Computed values

At the rigid-ion Morse (force field) level, GeSi3O8 (space group P312) (P312 order with 50% unlike pairs) shows an energy relative to the P3 order of -0.056 meV/atom.